{"formula": "RbErTe4", "sg": "P4/nbm", "xc": "r2SCAN+rVV10", "smallest tellurium–tellurium separation d_min [Å]": 2.80, "nearest-neighbour bond length d(Er–Te) [Å]": 3.17, "nearest-neighbour bond length d(Rb–Te) [Å]": 3.73}
{"formula": "Mg2Pt5CuB2", "sg": "P4/mbm", "xc": "r2SCAN", "size of the Cu NMR quadrupolar coupling C_Q [MHz]": 2.26, "highest pure quadrupole resonance frequency of copper [MHz]": 1.13, "B-site V_zz [×10²¹ V/m²]": -0.58, "EFG asymmetry parameter η at the B site": 0.71, "size of the B NMR quadrupolar coupling C_Q [MHz]": 0.571, "highest pure quadrupole resonance frequency of boron [MHz]": 0.309}
{"formula": "KNa(O2)3", "sg": "P-1", "xc": "r2SCAN", "second-order elastic constant C44 [GPa]": 9.8, "second-order elastic constant C55 [GPa]": 10.9, "second-order elastic constant C66 [GPa]": 20.7, "second-order elastic constant C14 [GPa]": -0.1, "second-order elastic constant C15 [GPa]": 3.6, "second-order elastic constant C16 [GPa]": 6.1}
{"formula": "La6CoBi2", "sg": "Amm2", "xc": "r2SCAN+rVV10", "nearest-neighbour bond length d(La–Co) [Å]": 2.89, "nearest-neighbour bond length d(La–Bi) [Å]": 3.39}
{"formula": "FeTaMoO6", "sg": "P4_2nm", "xc": "r2SCAN+U", "Fe spin moment magnitude (with SOC) [μ_B]": 3.39, "Mo spin moment magnitude (with SOC) [μ_B]": 0.57}
{"formula": "Zr10Sn7", "sg": "P-31m", "xc": "r2SCAN", "reflectance at 450 nm [%]": 44, "reflectance at 550 nm [%]": 46, "reflectance at 633 nm [%]": 48, "reflectance at 650 nm [%]": 48}
{"formula": "K3CdB5O10", "sg": "P2_1/c", "xc": "r2SCAN with spin–orbit coupling", "spin splitting of the valence band [meV]": 0.00, "VB spin-splitting coefficient α [eV Å]": 0.00, "spin splitting of the conduction band [meV]": 0.00, "spin-splitting coefficient α for conduction electrons [eV Å]": 0.00}
{"formula": "Sc5Ru6Al", "sg": "Immm", "xc": "r2SCAN", "wavelength of the dip in reflectivity [nm]": 580, "reflectivity at the bottom of the spectral dip [%]": 30}
{"formula": "NaBi3O2(PO4)2", "sg": "P1", "xc": "r2SCAN", "energy spacing of the two uppermost valence bands [eV]": 0.13}
{"formula": "BiFe2OsO8", "sg": "Cmmm", "xc": "r2SCAN+U", "nearest-neighbour bond length d(Os–O) [Å]": 1.88, "nearest-neighbour bond length d(Fe–O) [Å]": 1.99, "nearest-neighbour bond length d(Bi–O) [Å]": 2.10}
{"formula": "C10H15ClN4OSZn", "sg": "P-1", "xc": "r2SCAN+rVV10", "energy spacing of the two uppermost valence bands [eV]": 0.16}
{"formula": "Cu2Fe5(PO4)6", "sg": "P-1", "xc": "r2SCAN+U", "effective mass of electrons along the crystallographic b axis [m₀]": 39}
{"formula": "Cr2Pt9Ga", "sg": "P4/mmm", "xc": "r2SCAN", "Cr spin moment magnitude (with SOC) [μ_B]": 3.09, "net spin moment with SOC [μB per formula unit]": 6.08}
{"formula": "LaCo4Cu", "sg": "P-6m2", "xc": "r2SCAN", "real part of the dielectric function at 633 nm": -5.3, "optical dielectric constant (imaginary part, 633 nm)": 22}
{"formula": "CsGaTe2", "sg": "C2/c", "xc": "r2SCAN+rVV10", "modulus of elasticity in shear [GPa]": 8.9, "E [GPa]": 23.4, "ν": 0.32, "density [g/cc]": 4.88, "B [GPa]": 21.3, "A^U": 1.4}
{"formula": "BaCuSn2", "sg": "Cmmm", "xc": "r2SCAN", "average Ba Bader charge [e]": 1.24, "average Cu Bader charge [e]": -0.27, "average Sn Bader charge [e]": -0.48}
{"formula": "AgMg4(AsO4)3", "sg": "I-42d", "xc": "r2SCAN", "electron effective mass m_n* (density of states) [m₀]": 0.40, "conduction-band effective DOS at room temperature [cm^-3]": 6.2e+18, "energy of the next conduction band above the lowest one [eV]": 1.52, "effective mass of holes [m₀]": 9.6, "density-of-states mass m_d* for holes [m₀]": 13, "effective valence band density of states (300 K) [cm^-3]": 1.2e+21}
{"formula": "Ce2SnH2", "sg": "I4/mmm", "xc": "r2SCAN", "real part of the dielectric function at 633 nm": 5.6, "optical dielectric constant (imaginary part, 633 nm)": 16}
{"formula": "CaNpVO6", "sg": "P2_1/c", "xc": "r2SCAN+U", "Np 6d electron count per atom (filled states)": 1.5, "mean energy of the filled neptunium 6d states measured from the valence band edge [eV]": -4.01, "Np 5f electron count per atom (filled states)": 3.7, "mean energy of the filled neptunium 5f states measured from the valence band edge [eV]": -1.17, "V 3d electron count per atom (filled states)": 2.9, "mean energy of the filled vanadium 3d states measured from the valence band edge [eV]": -4.27}
{"formula": "zinc-blende cobalt monoxide", "sg": "F-43m", "xc": "r2SCAN+U", "nearest-neighbour bond length d(Co–O) [Å]": 1.97}
{"formula": "Sr2Cr(CO3)F5", "sg": "P21/c", "xc": "r2SCAN+U", "effective valence band density of states (300 K) [cm^-3]": 1.5e+21, "E(VB) − E(VB−1) in the spin channel of the valence-band maximum [eV]": 0.00, "absolute energy difference between the majority- and minority-spin VBMs [eV]": 0.27}
{"formula": "Na3Tl3SnO8", "sg": "R-3m", "xc": "r2SCAN", "Na-site V_zz [×10²¹ V/m²]": -0.48, "EFG asymmetry parameter η at the Na site": 0.31, "size of the Na NMR quadrupolar coupling C_Q [MHz]": 1.21, "highest pure quadrupole resonance frequency of sodium [MHz]": 0.617, "Tl-site V_zz [×10²¹ V/m²]": 15.7, "EFG asymmetry parameter η at the Tl site": 0.17}
{"formula": "TlAgSrF6", "sg": "P4_2nm", "xc": "HSE06", "computed minimum direct band gap [eV]": 2.93, "computed band gap with SOC [eV]": 2.74, "computed lowest direct bandgap including spin-orbit interaction [eV]": 2.87}
{"formula": "Na3Y2CrO6", "sg": "C2/m", "xc": "r2SCAN+U", "effective valence band density of states (300 K) [cm^-3]": 7.5e+20, "E(VB) − E(VB−1) in the spin channel of the valence-band maximum [eV]": 0.00, "absolute energy difference between the majority- and minority-spin VBMs [eV]": 0.99}